Mg6BiSbN in F-43m, +3% biaxial strain in the (001) plane, other dimensions held by r²SCAN -> density of states within about 0.2 eV of the Fermi level 0.391 states/eV per atom, energy relative to the unstrained cell 11.48 meV/atom, mean in-plane stress, positive in tension 2.989 GPa
CuNa2SbS4 in Fmm2, No. 42 by HSE -> computed band gap 1.8 eV
TaAlSi in P3112 by HSE -> elastic constant C33 419.5 GPa, elastic constant C44 80.83 GPa, Poisson's ratio (Hill average) 0.232, longitudinal speed of sound in a polycrystal 6.107 km/s, transverse speed of sound in a polycrystal 3.608 km/s, elastic Debye temperature 478.2 K
Zr2Hf2C2SeS in P3m1, No. 156, P3m1 order with 37% unlike pairs by r²SCAN -> density 8.937 g/cm³, mean distance to the nearest neighbour 2.408 Å
Cr2CdGeO6 in R3, No. 146, on the lattice of CdCr2SnO6 by SevenNet-0 (machine-learned potential) -> shear modulus (Hill average) 56.66 GPa, Young's modulus (Hill average) 147.6 GPa, elastic constant C11 223.1 GPa, elastic constant C12 107.9 GPa, elastic constant C13 69.25 GPa, elastic constant C33 191.5 GPa
MnMg3N2O in P4/mmm, No. 123 by r²SCAN -> bulk modulus 131 GPa
Pd5Cu in R32, No. 155 by PET-OMat-S (machine-learned potential) -> formation energy 0.0 eV per atom
Lu3ScSb4 in Pm-3m, +3% uniaxial strain along [111] by r²SCAN (remark: doubtful) -> energy relative to the unstrained cell 3.683 meV/atom
Ag2SrGeS3Se in P21, No. 4 by B1WC -> computed band gap 1.3 eV
Y6ScInN8 in P2/m by SCAN (remark: doubtful: it includes the strain energy of another functional's geometry) -> formation energy -1.8 eV per atom
Ti2ZrO6 in P-3m1 by HSE -> computed band gap 3.0 eV
HgZn3S3Se in P3m1 by PET-OMAD-S (machine-learned potential) -> formation energy -0.6 eV per atom